formula & system & method & mean length of the As atom's bonds to the host (in the sixth atomic layer) [Å] \\
\hline
H-covered AlN(0001)-2×2 with N adatoms & neutral As atom on N's site, A_cell = 1.00 nm² & r2SCAN+rVV10 & 2.38 \\